Relaxed structures from a DFT study of the reaction BCl3 → BCl2* + Cl* (dissociative adsorption) on bare Co(0001)

They can include metastable forms and reference structures, such as a clean host or a free molecule. Learned potentials proposed many of the starting structures, and made any amorphous part.

A slab (BCl3Co64, net moment 114.7 μB), relaxed in r2SCAN+rVV10 with the first 32 atoms held:
68
Lattice="9.8533 0 0 -4.9267 8.5332 0 0 0 22.5" pbc="T T F"
Co 0 1.422 6
Co 2.463 1.422 6
Co 4.927 1.422 6
Co 7.39 1.422 6
Co -1.232 3.555 6
Co 1.232 3.555 6
Co 3.695 3.555 6
Co 6.158 3.555 6
Co -2.463 5.689 6
Co 0 5.689 6
Co 2.463 5.689 6
Co 4.927 5.689 6
Co -3.695 7.822 6
Co -1.232 7.822 6
Co 1.232 7.822 6
Co 3.695 7.822 6
Co 1.232 0.711 8.001
Co 3.695 0.711 8.001
Co 6.158 0.711 8.001
Co 8.622 0.711 8.001
Co 0 2.844 8.001
Co 2.463 2.844 8.001
Co 4.927 2.844 8.001
Co 7.39 2.844 8.001
Co -1.232 4.978 8.001
Co 1.232 4.978 8.001
Co 3.695 4.978 8.001
Co 6.158 4.978 8.001
Co -2.463 7.111 8.001
Co 0 7.111 8.001
Co 2.463 7.111 8.001
Co 4.927 7.111 8.001
Co 2.46 1.424 10.047
Co 4.923 1.425 10.047
Co 1.228 3.559 10.048
Co 6.155 3.56 10.047
Co 2.458 5.692 10.047
Co 4.922 5.691 10.047
Co -0.004 1.425 10.051
Co 7.386 1.425 10.052
Co -1.236 3.573 10.076
Co 3.691 3.558 10.052
Co -2.453 5.699 10.101
Co -0.019 5.7 10.103
Co -3.686 7.817 10.074
Co -1.236 7.809 10.101
Co 1.214 7.817 10.076
Co 3.69 7.825 10.051
Co 1.226 0.725 11.964
Co 6.158 0.725 11.968
Co 8.618 0.714 11.978
Co 3.693 0.75 11.964
Co 0.005 2.839 11.967
Co 2.464 2.848 11.969
Co 4.92 2.849 11.97
Co 7.377 2.838 11.967
Co 1.261 4.961 11.963
Co 3.692 4.976 11.969
Co 6.123 4.961 11.964
Co 2.472 7.109 11.967
Co 4.912 7.11 11.965
Co -1.235 4.956 12.091
Co -2.486 7.125 12.087
Co 0.017 7.125 12.091
B -1.23 6.398 13.78
Cl -1.23 4.63 14.461
Cl -2.76 7.281 14.459
Cl 0.3 7.281 14.46

A slab (BCl3Co64, net moment 114.4 μB), relaxed in r2SCAN+rVV10 with the first 32 atoms held:
68
Lattice="9.8533 0 0 -4.9267 8.5332 0 0 0 22.5" pbc="T T F"
Co 0 1.422 6
Co 2.463 1.422 6
Co 4.927 1.422 6
Co 7.39 1.422 6
Co -1.232 3.555 6
Co 1.232 3.555 6
Co 3.695 3.555 6
Co 6.158 3.555 6
Co -2.463 5.689 6
Co 0 5.689 6
Co 2.463 5.689 6
Co 4.927 5.689 6
Co -3.695 7.822 6
Co -1.232 7.822 6
Co 1.232 7.822 6
Co 3.695 7.822 6
Co 1.232 0.711 8.001
Co 3.695 0.711 8.001
Co 6.158 0.711 8.001
Co 8.622 0.711 8.001
Co 0 2.844 8.001
Co 2.463 2.844 8.001
Co 4.927 2.844 8.001
Co 7.39 2.844 8.001
Co -1.232 4.978 8.001
Co 1.232 4.978 8.001
Co 3.695 4.978 8.001
Co 6.158 4.978 8.001
Co -2.463 7.111 8.001
Co 0 7.111 8.001
Co 2.463 7.111 8.001
Co 4.927 7.111 8.001
Co -0.013 1.424 10.047
Co -1.236 3.558 10.044
Co 6.158 3.566 10.048
Co 0.001 5.684 10.048
Co 4.952 1.42 10.051
Co 7.377 1.421 10.09
Co 2.449 1.452 10.051
Co 3.674 3.548 10.079
Co 1.237 3.553 10.089
Co -2.467 5.702 10.09
Co 2.457 5.695 10.051
Co 4.921 5.688 10.051
Co -3.681 7.815 10.079
Co -1.254 7.802 10.05
Co 1.227 7.845 10.079
Co 3.695 7.826 10.051
Co 3.693 0.713 11.896
Co 1.216 0.713 11.954
Co 8.612 0.712 11.978
Co -0.014 2.845 11.976
Co 4.93 2.859 11.954
Co 7.39 2.857 11.977
Co -1.227 4.972 11.976
Co 1.232 4.975 11.978
Co 3.694 4.991 11.972
Co 6.157 4.987 11.98
Co 0.003 7.102 11.953
Co 2.469 7.106 11.971
Co 4.913 7.109 11.972
Co 6.133 0.71 12.123
Co 2.475 2.829 12.122
Co -2.459 7.134 12.125
B 3.694 0.712 13.889
Cl 5.479 0.658 14.506
Cl 2.854 2.289 14.505
Cl -2.173 7.731 14.512

A slab (BCl3Co64, net moment 114.8 μB), relaxed in r2SCAN+rVV10 with the first 32 atoms held:
68
Lattice="9.8533 0 0 -4.9267 8.5332 0 0 0 22.5" pbc="T T F"
Co 0 1.422 6
Co 2.463 1.422 6
Co 4.927 1.422 6
Co 7.39 1.422 6
Co -1.232 3.556 6
Co 1.232 3.556 6
Co 3.695 3.556 6
Co 6.158 3.556 6
Co -2.463 5.689 6
Co 0 5.689 6
Co 2.463 5.689 6
Co 4.927 5.689 6
Co -3.695 7.822 6
Co -1.232 7.822 6
Co 1.232 7.822 6
Co 3.695 7.822 6
Co 1.232 0.711 8.001
Co 3.695 0.711 8.001
Co 6.158 0.711 8.001
Co 8.622 0.711 8.001
Co 0 2.844 8.001
Co 2.463 2.844 8.001
Co 4.927 2.844 8.001
Co 7.39 2.844 8.001
Co -1.232 4.978 8.001
Co 1.232 4.978 8.001
Co 3.695 4.978 8.001
Co 6.158 4.978 8.001
Co -2.463 7.111 8.001
Co 0 7.111 8.001
Co 2.463 7.111 8.001
Co 4.927 7.111 8.001
Co 7.386 1.427 10.046
Co 1.225 7.823 10.046
Co 3.693 7.823 10.045
Co -0.005 1.424 10.051
Co 2.459 1.426 10.051
Co 4.923 1.424 10.051
Co -1.237 3.572 10.075
Co 1.229 3.557 10.051
Co 3.69 3.557 10.051
Co 6.155 3.573 10.075
Co -2.468 5.692 10.123
Co -0.017 5.686 10.075
Co 2.459 5.692 10.051
Co 4.935 5.685 10.075
Co -3.687 7.817 10.075
Co -1.248 7.816 10.075
Co 1.223 0.727 11.967
Co 3.697 0.727 11.967
Co 6.158 0.711 11.973
Co 8.615 0.711 11.971
Co 0.006 2.835 11.965
Co 2.461 2.846 11.969
Co 4.914 2.835 11.967
Co 7.386 2.819 11.957
Co 1.243 4.977 11.965
Co 3.677 4.977 11.966
Co 0.02 7.127 11.957
Co 2.46 7.117 11.971
Co 4.899 7.126 11.956
Co -1.212 4.966 12.093
Co 6.132 4.966 12.098
Co -2.466 7.14 12.098
B -2.465 5.691 13.824
Cl -0.933 4.808 14.477
Cl 5.862 4.806 14.482
Cl -2.465 7.456 14.483

A slab (BCl3Co64, net moment 114.5 μB), relaxed in r2SCAN+rVV10 with the first 32 atoms held:
68
Lattice="9.8533 0 0 -4.9267 8.5332 0 0 0 22.5" pbc="T T F"
Co 0 1.422 6
Co 2.463 1.422 6
Co 4.927 1.422 6
Co 7.39 1.422 6
Co -1.232 3.555 6
Co 1.232 3.555 6
Co 3.695 3.555 6
Co 6.158 3.555 6
Co -2.463 5.689 6
Co 0 5.689 6
Co 2.463 5.689 6
Co 4.927 5.689 6
Co -3.695 7.822 6
Co -1.232 7.822 6
Co 1.232 7.822 6
Co 3.695 7.822 6
Co 1.232 0.711 8.001
Co 3.695 0.711 8.001
Co 6.158 0.711 8.001
Co 8.622 0.711 8.001
Co 0 2.844 8.001
Co 2.463 2.844 8.001
Co 4.927 2.844 8.001
Co 7.39 2.844 8.001
Co -1.232 4.978 8.001
Co 1.232 4.978 8.001
Co 3.695 4.978 8.001
Co 6.158 4.978 8.001
Co -2.463 7.111 8.001
Co 0 7.111 8.001
Co 2.463 7.111 8.001
Co 4.927 7.111 8.001
Co 4.921 1.429 10.044
Co -1.241 3.549 10.032
Co 1.228 3.558 10.047
Co 3.691 3.559 10.048
Co 0.001 5.697 10.042
Co 2.467 5.694 10.045
Co -0.006 1.417 10.089
Co 2.445 1.421 10.056
Co 7.394 1.424 10.061
Co 6.153 3.568 10.069
Co -2.475 5.693 10.086
Co 4.934 5.701 10.076
Co -3.692 7.822 10.11
Co -1.24 7.819 10.063
Co 1.224 7.826 10.055
Co 3.694 7.828 10.086
Co 3.681 0.728 11.951
Co 6.155 0.718 11.966
Co 2.457 2.845 11.969
Co 4.908 2.837 11.965
Co 7.396 2.848 11.966
Co -0.002 2.89 11.963
Co -1.21 4.953 11.994
Co 1.224 4.973 11.97
Co 3.682 4.982 11.963
Co 0.003 7.099 11.977
Co 2.428 7.09 11.968
Co 4.901 7.117 12.044
Co 1.226 0.733 12.055
Co 8.601 0.723 12.051
Co 6.136 4.973 12.066
Co -2.429 7.112 12.051
B -2.226 5.553 13.574
Cl 9.824 0.018 13.895
Cl 6.477 4.505 14.549
Cl -1.735 7.06 14.512

A slab (BCl3Co64, net moment 114.5 μB), relaxed in r2SCAN+rVV10 with the first 32 atoms held:
68
Lattice="9.8533 0 0 -4.9267 8.5332 0 0 0 22.5" pbc="T T F"
Co 0 1.422 6
Co 2.463 1.422 6
Co 4.927 1.422 6
Co 7.39 1.422 6
Co -1.232 3.555 6
Co 1.232 3.555 6
Co 3.695 3.555 6
Co 6.158 3.555 6
Co -2.463 5.689 6
Co 0 5.689 6
Co 2.463 5.689 6
Co 4.927 5.689 6
Co -3.695 7.822 6
Co -1.232 7.822 6
Co 1.232 7.822 6
Co 3.695 7.822 6
Co 1.232 0.711 8.001
Co 3.695 0.711 8.001
Co 6.158 0.711 8.001
Co 8.622 0.711 8.001
Co 0 2.844 8.001
Co 2.463 2.844 8.001
Co 4.927 2.844 8.001
Co 7.39 2.844 8.001
Co -1.232 4.978 8.001
Co 1.232 4.978 8.001
Co 3.695 4.978 8.001
Co 6.158 4.978 8.001
Co -2.463 7.111 8.001
Co 0 7.111 8.001
Co 2.463 7.111 8.001
Co 4.927 7.111 8.001
Co 4.92 1.43 10.044
Co -1.24 3.546 10.028
Co 1.225 3.556 10.045
Co 3.69 3.558 10.048
Co 0 5.703 10.048
Co 2.466 5.691 10.044
Co -0.01 1.416 10.09
Co 2.445 1.419 10.055
Co 7.391 1.419 10.057
Co 6.152 3.569 10.066
Co -2.476 5.692 10.08
Co 4.932 5.699 10.08
Co -3.695 7.823 10.099
Co -1.232 7.82 10.074
Co 1.219 7.822 10.064
Co 3.692 7.827 10.085
Co 1.224 0.734 12.047
Co 3.68 0.737 11.96
Co 6.156 0.718 11.967
Co 2.458 2.846 11.966
Co 4.914 2.839 11.963
Co 7.395 2.841 11.958
Co -0.002 2.887 11.965
Co -1.214 4.943 11.982
Co 1.222 4.971 11.965
Co 3.682 4.979 11.966
Co -2.446 7.114 12.035
Co -0.007 7.096 12.028
Co 2.423 7.088 11.966
Co 4.903 7.117 12.04
Co 8.599 0.718 12.058
Co 6.141 4.974 12.065
B -2.184 5.617 13.553
Cl 9.842 0.014 13.897
Cl -1.496 7.173 14.359
Cl 6.518 4.754 14.652

A slab (BCl3Co64, net moment 114.7 μB), relaxed in r2SCAN+rVV10 with the first 32 atoms held:
68
Lattice="9.8533 0 0 -4.9267 8.5332 0 0 0 22.5" pbc="T T F"
Co 0 1.422 6
Co 2.463 1.422 6
Co 4.927 1.422 6
Co 7.39 1.422 6
Co -1.232 3.555 6
Co 1.232 3.555 6
Co 3.695 3.555 6
Co 6.158 3.555 6
Co -2.463 5.689 6
Co 0 5.689 6
Co 2.463 5.689 6
Co 4.927 5.689 6
Co -3.695 7.822 6
Co -1.232 7.822 6
Co 1.232 7.822 6
Co 3.695 7.822 6
Co 1.232 0.711 8.001
Co 3.695 0.711 8.001
Co 6.158 0.711 8.001
Co 8.622 0.711 8.001
Co 0 2.844 8.001
Co 2.463 2.844 8.001
Co 4.927 2.844 8.001
Co 7.39 2.844 8.001
Co -1.232 4.978 8.001
Co 1.232 4.978 8.001
Co 3.695 4.978 8.001
Co 6.158 4.978 8.001
Co -2.463 7.111 8.001
Co 0 7.111 8.001
Co 2.463 7.111 8.001
Co 4.927 7.111 8.001
Co 4.918 1.422 10.043
Co 7.387 1.42 10.046
Co -1.238 3.556 10.048
Co 1.232 3.559 10.044
Co 6.15 3.561 10.046
Co 0 5.694 10.043
Co 0.004 1.42 10.054
Co 2.453 1.417 10.059
Co 3.694 3.57 10.052
Co -2.468 5.7 10.054
Co 2.466 5.695 10.095
Co 4.918 5.699 10.092
Co -3.708 7.82 10.116
Co -1.245 7.824 10.06
Co 1.24 7.822 10.052
Co 3.695 7.818 10.091
Co 0.009 7.116 11.949
Co 3.703 0.721 11.965
Co 6.151 0.707 11.965
Co 8.612 0.746 11.951
Co 4.916 2.845 11.966
Co 7.377 2.84 11.968
Co -0.006 2.861 11.955
Co 2.469 2.855 11.952
Co -1.222 4.969 11.952
Co 1.199 4.961 11.968
Co 6.181 4.958 11.951
Co 1.227 0.745 12.069
Co 3.698 4.96 12.053
Co -2.44 7.095 12.066
Co 2.446 7.126 12.052
Co 4.921 7.11 12.153
B -3.622 7.868 13.606
Cl 3.571 6.334 13.914
Cl 0.771 0.778 14.593
Cl -2.626 6.682 14.581

A slab (BCl3Co64, net moment 114.6 μB), relaxed in r2SCAN+rVV10 with the first 32 atoms held:
68
Lattice="9.8533 0 0 -4.9267 8.5332 0 0 0 22.5" pbc="T T F"
Co 0 1.422 6
Co 2.463 1.422 6
Co 4.927 1.422 6
Co 7.39 1.422 6
Co -1.232 3.556 6
Co 1.232 3.556 6
Co 3.695 3.556 6
Co 6.158 3.556 6
Co -2.463 5.689 6
Co 0 5.689 6
Co 2.463 5.689 6
Co 4.927 5.689 6
Co -3.695 7.822 6
Co -1.232 7.822 6
Co 1.232 7.822 6
Co 3.695 7.822 6
Co 1.232 0.711 8.001
Co 3.695 0.711 8.001
Co 6.158 0.711 8.001
Co 8.622 0.711 8.001
Co 0 2.844 8.001
Co 2.463 2.844 8.001
Co 4.927 2.844 8.001
Co 7.39 2.844 8.001
Co -1.232 4.978 8.001
Co 1.232 4.978 8.001
Co 3.695 4.978 8.001
Co 6.158 4.978 8.001
Co -2.463 7.111 8.001
Co 0 7.111 8.001
Co 2.463 7.111 8.001
Co 4.927 7.111 8.001
Co 7.394 1.427 10.031
Co -1.235 3.561 10.044
Co 1.227 3.559 10.047
Co 3.698 3.555 10.045
Co 2.459 5.689 10.045
Co 0.008 1.418 10.063
Co 2.458 1.408 10.085
Co 4.917 1.419 10.081
Co 6.152 3.556 10.056
Co -2.47 5.703 10.061
Co -0.006 5.704 10.075
Co 4.924 5.701 10.064
Co -3.702 7.823 10.1
Co -1.236 7.828 10.098
Co 1.215 7.824 10.067
Co 3.695 7.822 10.063
Co 1.21 0.745 12.047
Co 6.18 0.707 11.997
Co 8.587 0.733 11.961
Co -0.01 2.847 11.969
Co 7.391 2.833 11.97
Co 2.453 2.858 11.955
Co 4.928 2.864 11.999
Co -1.245 4.967 11.964
Co 1.233 4.97 11.963
Co 3.689 4.976 11.958
Co 6.157 4.954 11.965
Co 2.475 7.111 11.968
Co 4.882 7.089 12.047
Co 3.705 0.742 12.059
Co -2.45 7.08 12.05
Co 0.005 7.098 12.074
B 5.126 0.111 13.565
Cl -3.73 7.809 13.876
Cl 4.104 1.319 14.514
Cl 0.516 7.126 14.556
